Computed values

[r2SCAN] Mg2As2O7·2H2O (space group P21/c, #14), sodium at an interstitial site (remark: may include the filling of a band): binding energy of one added Na atom = 0.47 eV, voltage for one added Na atom = 0.47 V
[r2SCAN+rVV10] Rb2Gd2Sb2Se9 (space group C2/m): shear modulus = 16 GPa, Young's modulus = 41 GPa
[r2SCAN] Hf4Co2Cd5 (space group P2/m, #10), aluminum at an interstitial site: change of the cell's net moment with one Al atom added = 0.00 μB
[r2SCAN+rVV10] PuI3 (space group Cmcm, #63): volume = 37.5 Å³/atom
[r2SCAN] Cu2MnSn (space group Fm-3m, #225), (331) surface: surface energy = 1.04 J/m2
[r2SCAN, at 300 K with vibrations] Zr2TiO6 (space group Pbcn): volume at 300 K with vibrations by r2SCAN = 11.09 Å³ per atom
[r2SCAN] ThMn4Al8 (space group I4/mmm): net moment = 0.00 μB/atom
[r2SCAN] cristobalite-type BPO4 (space group I-4, #82): depth of the self-trapped hole's level = 2.54 eV, hole self-trapping energy = 1.015 eV
[r2SCAN+rVV10] Pr3Th5As8 (space group R-3m, #166), oxygen at an interstitial site (remark: sensitive to the k-mesh): binding energy of one added O atom = 4.16 eV
[r2SCAN] VNi15Al4 (space group P4/mmm): calculated band gap = 0.00 eV
[r2SCAN+rVV10] La2CuO4 (space group Cmce, #64): shear modulus = 67 GPa, Young's modulus = 174 GPa; vs expt.: shear modulus = 63 GPa (ceramic, corrected to zero porosity), Young's modulus = 161.1 GPa (ceramic, corrected to zero porosity)
[r2SCAN+rVV10] Hf4ON (space group P2/m, #10), (101) surface: work function = 3.64 eV